* amorphous InGaZnO4 (cooled at 3 K/ps), O atom (neighbours Zn at 2.00 Å (which has 4 O), In at 2.02 Å (5 O), In at 2.11 Å (6 O); 2.62 Å from the defect) at an O vacancy holding two H (charge 0; as two H on metals; the missing O was bonded to 2 In and 1 Ga; nearest metals Ga at 1.9 Å, In at 2.0 Å, In at 2.5 Å, Zn at 3.1 Å and Ga at 3.4 Å): HSE06 ΔSCF on r2SCAN geometries (remark: not checked against measurements; a learned potential made the glass) O 1s XPS binding energy shift vs. the mean over O atoms in the defect-free film -0.69 eV
* monoclinic HfO2(001) film on an amorphous SiO2 substrate, O atom (bonded to 1 H at 0.97 Å and 2 Hf at 2.19 Å; bonded to the added H; 0.7 Å into the monoclinic HfO2 from the interface) at an O vacancy with added 2 H (charge +4; 1.6 Å into the monoclinic HfO2 from the interface) in a stack: r2SCAN ΔSCF on HSE06 geometries (remark: atoms' shifts narrowly missed their lab check; one small model of the interface; the passivant doesn't stay bonded at the defect) shift in the oxygen 1s binding energy from its average in the interior of the monoclinic HfO2 in the structure without the defect 2.99 eV
* alpha-quartz silica, Nb(Si) center, charge +1, atom: O with 1 Si at 1.65 Å and 1 Nb at 1.83 Å, 1.8 Å from the defect: PBEsol ΔSCF on r2SCAN geometries (remark: such values missed their lab check) O 1s core-electron binding energy shift (ΔCEBE) relative to the pristine lattice 0.97 eV
* alpha-Al2O3 (R-3c), Au on Al's site, charge -2, atom: O with 3 Al at 1.78 to 1.87 Å, 2.7 Å from the defect: HSE06 ΔSCF on r2SCAN geometries (remark: such values missed their lab check) O 1s core-electron binding energy shift (ΔCEBE) relative to the pristine lattice -1.74 eV
* non-crystalline In–Ga–Zn oxide with [In]:[Ga]:[Zn] = 1:1:4, hydroxyl's O at interstitial H (charge -1; with two electrons trapped on metals): LAK ΔSCF on r2SCAN geometries (remark: a learned potential made the glass; without the cell's charged background, about 0.2 eV higher per unit of positive charge; most sites may ionize in a larger cell; some sites aren't minima in HSE06; some sites include a lasting rearrangement of the glass; most sites are probably less stable than at charge +1) average O 1s binding energy shift of 16 sites with respect to the O average in the defect-free film 1.09 eV, minimum ΔE_B(O 1s) over 16 sites, referenced to the mean for O in the defect-free film 0.35 eV, XPS binding-energy shift of O 1s from the oxygen average in the defect-free film (highest value among 16 sites) 2.43 eV
* SiO2/Si(001), O atom (bonded to 2 Si at 1.62 to 1.63 Å with an angle of 131°; 3.3 Å from the defect's centre; 3.0 Å into the amorphous SiO2 from the interface) at a Si dangling bond (backed by three Si, a model of the Pb1 centre) with added SH (charge 0; 0.4 Å into the amorphous SiO2 from the interface) in a stack: HSE06 ΔSCF (remark: atoms' shifts narrowly missed their lab check; one small model of the interface) change in the same atom's O 1s binding energy on introducing the defect -0.01 eV
* bare Si(100), with buckled dimers (p(2×2)), O atom (in C5MoO5; bonded to C; O-C 1.14 Å) of reacted Mo(CO)6 (split into C5MoO5 (on Si) and CO (on Si)), coverage 0.85 per nm²: r2SCAN ΔSCF on r2SCAN+rVV10 geometries (remark: not checked against measurements; other products may be lower; less sure, as electrons probably drifted into a level that the hole pulls down) core-level O 1s binding-energy shift (relative to O bonded to C in gaseous hexacarbonylmolybdenum) -1.11 eV, final-state (screening) part of the O 1s shift (relative to O bonded to C in gaseous hexacarbonylmolybdenum) -1.64 eV
* rutile germanium dioxide, Zn(Ge) center, charge -2, atom: O with 2 Ge at 1.81 Å and 1 Zn at 2.00 Å, 2.0 Å from the defect: r2SCAN ΔSCF (remark: such values missed their lab check) O 1s core-electron binding energy shift (ΔCEBE) relative to the pristine lattice -1.53 eV, initial-state O 1s binding-energy shift with respect to the pristine crystal -1.67 eV, final-state relaxation contribution to the O 1s BE shift from the perfect-lattice value 0.14 eV
* clean Cu(111), O atom (in C5CrO5; bonded to C; one of 5 alike) of reacted Cr(CO)6 (split into C5CrO5 (on Cu) and CO (on Cu)), coverage 1.14 per nm²: r2SCAN ΔSCF on r2SCAN+rVV10 geometries (remark: not checked against measurements; other products may be lower) ΔBE(O 1s) vs. O bonded to C in Cr(CO)6(g) (adsorbate-free surface work function Φ added) -2.87 eV, initial-state O 1s chemical shift referenced to C-bonded O in the free Cr(CO)6 molecule, after adding the surface's pre-adsorption work function -0.38 eV, screening term in ΔE_B(O 1s) relative to C-bound O in Cr(CO)6(g), with the adsorbate-free work function φ added to the Fermi-referenced E_B -2.49 eV
* amorphous SiO2 with an amorphous Y2O3 overlayer, O atom (bonded to 2 Si at 1.63 to 1.64 Å with an angle of 120°; 1.3 Å into the amorphous SiO2 from the interface) in a stack: HSE06 ΔSCF (remark: atoms' shifts narrowly missed their lab check; one small model of the interface; includes this model's interface dipole) O 1s XPS peak shift towards higher binding energy from the average position inside the amorphous Y2O3 3.27 eV